{"formula": "low-density a-InGaZnO₄ (ρ = 4.75 g/cm³)", "case": "O atom (bonded to 2 In and 1 Ga at 1.87 to 2.12 Å), melt-quench model no. 5, without defects", "xc": "HSE06 on r²SCAN geometries", "remark": "such values missed their lab check; a learned potential made the glass", "C_Q(¹⁷O) [MHz]": 5.39}